| Crystal | System | Functional | Remark | log10 of the reaction rate per bond in 1/s from the Eyring equation at 80 °C with 1 M etchant | log10 of the reaction rate per bond in 1/s from the Eyring equation at 160 °C with 1 M etchant |
|---|---|---|---|---|---|
| Sn(OH)3–OSn(OH)3 + H3O⁺(aq) (Sn–O acid hydrolysis, SnO2 cluster model) | 2 more waters included explicitly, 1 mol dm⁻³ etchant, proceeds by hydrolysis | ωB97M-V/C-PCM//B3LYP-D4 | this method missed its lab check; the change with temperature is unreliable; the metal has fewer neighbors than in many solids, so may react far more easily than its film; the metal may hold too few waters; ωB97M-V's barriers on metals are below measured ones; forms with a further bridge, which can be much lower, were left out | 3.4 | 5.0 |